When the gas-phase reaction IrCp(CO)(NH3) → IrCp(CO) + NH3 is calculated with a collision-limit estimate on CCSD(T)//PBE0-D3(BJ) (remark: not checked against measurements; a ground state's spin is unsure), the log10 k∞ (s⁻¹), upper bound, 200 °C is 1.1, the log10 k∞ (s⁻¹), upper bound, 300 °C is 4.1 and the log10 k∞ (s⁻¹), upper bound, 400 °C is 6.1.
We ran GGA-PBEsol on Ni2CuSb (Fm-3m) (r2SCAN structure) (remark: the lattice has imaginary phonons at 295 K in one or more functionals) and found that its G/A (ballistic) across (001) is 0.997 ×10¹⁵ S/m², its G/A (ballistic) across (110) is 0.971 ×10¹⁵ S/m² and its G/A (ballistic) across (111) is 0.980 ×10¹⁵ S/m².